Simulation summary

Compound; Space group; System; Theory; Remark; Result
NiPd3O4; Fmmm; -; PET-OMAD-S (machine-learned potential); -; "Hill shear modulus 38.43 GPa; isotropic Young's modulus in the Voigt–Reuss–Hill (VRH) scheme 107.5 GPa; ω_max(Γ) of the simulation cell 625.5 cm⁻¹; energy relative to the composition-weighted average of PdO and NiO in their P42/mmc forms 13.64 meV per atom; ν (Hill average) 0.398; vL (polycrystal) 5.373 km/s"
Sn5S3Te2; #12; with the lattice vectors of Pb5S3Te2; optB88-vdW; doubtful: the gap is so narrow that the bands may be crossed or inverted; calculated energy gap 0.14 eV
TiNbCN; #10; -; PET-OMat-S (machine-learned potential); -; bulk modulus B0 271 GPa
SnSi4; #44; with the lattice vectors of GeSi4; DFT-r2SCAN; -; "mean nearest-neighbour distance 2.329 angstrom; average distance from the Sn site to its 4 nearest neighbors 2.496 angstrom"